DFT results

Task: estimate the DFT-r2SCAN result for MgSiP2 (Pna2_1) (remark: signs depend on the cell's orientation).
Answer: piezoelectric strain coefficient (d15) -6.5 pC/N, piezoelectric strain coefficient (d24) -2.0 pC/N, piezoelectric strain coefficient (d31) -1.1 pC/N, piezoelectric strain coefficient (d32) -2.6 pC/N and piezoelectric strain coefficient (d33) 3.8 pC/N

Q: What does DFT-r2SCAN give for MgHfWO6 (P4_2nm) (remark: signs depend on the cell's orientation)?
A: The piezoelectric strain coefficient (d15) is -1.5 pC/N, the piezoelectric strain coefficient (d31) is -0.1 pC/N and the piezoelectric strain coefficient (d33) is -0.2 pC/N.

Q: What does r2SCAN+rVV10 and r2SCAN give for In2SnSe5 (P1) (remark: signs depend on the cell's orientation)?
A: The piezoelectric strain coefficient (d31) is -2.9 pC/N, the piezoelectric strain coefficient (d32) is 0.0 pC/N, the piezoelectric strain coefficient (d33) is 5.3 pC/N, the piezoelectric strain coefficient (d34) is 7.5 pC/N, the piezoelectric strain coefficient (d35) is 25.0 pC/N and the piezoelectric strain coefficient (d36) is 11.9 pC/N.

Task: estimate the DFT-r2SCAN result for BiGaO2S (P4mm) (remark: signs depend on the cell's orientation).
Answer: piezoelectric strain coefficient (d15) 51.4 pC/N, piezoelectric strain coefficient (d31) 0.4 pC/N and piezoelectric strain coefficient (d33) 7.9 pC/N

Task: estimate the r2SCAN and HSE06 result for Er2Cu2O5 (Pna2_1) (remark: signs depend on the cell's orientation).
Answer: piezoelectric strain coefficient (d15) 0.0 pC/N, piezoelectric strain coefficient (d24) -0.1 pC/N, piezoelectric strain coefficient (d31) 0.7 pC/N, piezoelectric strain coefficient (d32) 0.1 pC/N and piezoelectric strain coefficient (d33) 0.0 pC/N

Q: What does r2SCAN+rVV10 and r2SCAN give for CuCd2GaSe4 (I-42m) (remark: signs depend on the cell's orientation)?
A: The piezoelectric strain coefficient (d14) is -8.1 pC/N and the piezoelectric strain coefficient (d36) is -3.3 pC/N.

Q: What does DFT-r2SCAN give for CaMgTi2O6 (R3) (remark: signs depend on the cell's orientation)?
A: The piezoelectric strain coefficient (d11) is 3.2 pC/N, the piezoelectric strain coefficient (d14) is -0.5 pC/N, the piezoelectric strain coefficient (d15) is -4.2 pC/N, the piezoelectric strain coefficient (d22) is -0.7 pC/N, the piezoelectric strain coefficient (d31) is 0.1 pC/N and the piezoelectric strain coefficient (d33) is -3.5 pC/N.

Q: What does r2SCAN+rVV10 and r2SCAN give for HgCd3Te4 (P-4m2) (remark: signs depend on the cell's orientation)?
A: The piezoelectric strain coefficient (d15) is -5.0 pC/N and the piezoelectric strain coefficient (d31) is -2.3 pC/N.

Q: What does r2SCAN+rVV10 and r2SCAN give for MgBeSn2As4 (I-4) (remark: signs depend on the cell's orientation)?
A: The piezoelectric strain coefficient (d14) is 0.9 pC/N, the piezoelectric strain coefficient (d15) is -0.5 pC/N, the piezoelectric strain coefficient (d31) is -0.9 pC/N and the piezoelectric strain coefficient (d36) is -0.8 pC/N.

Q: What does r2SCAN+rVV10 and r2SCAN give for ordered In0.2Al0.8Sb (Imm2) (remark: signs depend on the cell's orientation)?
A: The piezoelectric strain coefficient (d15) is 2.4 pC/N, the piezoelectric strain coefficient (d24) is -1.9 pC/N, the piezoelectric strain coefficient (d31) is 1.0 pC/N, the piezoelectric strain coefficient (d32) is -1.1 pC/N and the piezoelectric strain coefficient (d33) is 0.1 pC/N.

Q: What does DFT-r2SCAN give for Sc2P3N7 (P-42_1m) (remark: signs depend on the cell's orientation)?
A: The piezoelectric strain coefficient (d14) is 5.8 pC/N and the piezoelectric strain coefficient (d36) is 2.4 pC/N.

Task: estimate the DFT-r2SCAN result for ordered Ge0.3125Si0.6875 (P1) (remark: signs depend on the cell's orientation).
Answer: piezoelectric strain coefficient (d21) 0.0 pC/N, piezoelectric strain coefficient (d22) 0.0 pC/N, piezoelectric strain coefficient (d23) 0.0 pC/N, piezoelectric strain coefficient (d24) 0.0 pC/N, piezoelectric strain coefficient (d25) 0.0 pC/N and piezoelectric strain coefficient (d26) 0.0 pC/N

Task: estimate the r2SCAN+rVV10 and r2SCAN result for BaCaZnSb2 (Cmc21) (remark: signs depend on the cell's orientation).
Answer: piezoelectric strain coefficient (d15) 4.3 pC/N, piezoelectric strain coefficient (d24) 15.3 pC/N, piezoelectric strain coefficient (d31) 3.7 pC/N, piezoelectric strain coefficient (d32) 9.1 pC/N and piezoelectric strain coefficient (d33) -16.5 pC/N

Q: What does r2SCAN+rVV10 and r2SCAN give for ZrTe5 (Cm) (remark: signs depend on the cell's orientation)?
A: The piezoelectric strain coefficient (d31) is 8.6 pC/N, the piezoelectric strain coefficient (d32) is -1.4 pC/N, the piezoelectric strain coefficient (d33) is 5.7 pC/N and the piezoelectric strain coefficient (d35) is -13.8 pC/N.

Q: What does DFT-r2SCAN give for BaSi2P2 (P42mc) (remark: signs depend on the cell's orientation)?
A: The piezoelectric strain coefficient (d15) is -1.1 pC/N, the piezoelectric strain coefficient (d31) is 0.0 pC/N and the piezoelectric strain coefficient (d33) is -0.3 pC/N.

Task: estimate the DFT-r2SCAN result for Al2Se3 (Cc) (remark: signs depend on the cell's orientation).
Answer: piezoelectric strain coefficient (d31) -0.4 pC/N, piezoelectric strain coefficient (d32) -1.9 pC/N, piezoelectric strain coefficient (d33) -0.6 pC/N and piezoelectric strain coefficient (d35) -3.9 pC/N